Computed values

When Ni5GaP in P4/mmm, no. 123 is calculated with DFT-PBEsol, the product of λ and the phonons' mean square energy is 42 meV² and the logarithmic mean energy of the phonons that couple is 19.0 meV. We ran r2SCAN+rVV10 on Ca4NiN3 in Amm2, no. 38 and found that its spin polarisation of the current, negative for the minority spin is 0.0 %, its root-mean-square Fermi velocity is 4.68 10⁵ m/s, its lowest plasma frequency of any direction is 0.22 eV, its resistivity times mean free path is 35.0 10⁻¹⁶ Ω m², its resistivity times mean free path, along the best axis is 12.6 10⁻¹⁶ Ω m² and its highest plasma frequency is 4.47 eV. When Ac2SnTe4Se3 in P21/m, no. 11 is calculated with r2SCAN+rVV10, the volume is 30.8 Å³ per atom. We ran DFT (r2SCAN) on YbGaSn in P63/mmc, no. 194 and found that its magnetic moment is 0.00 μB per atom.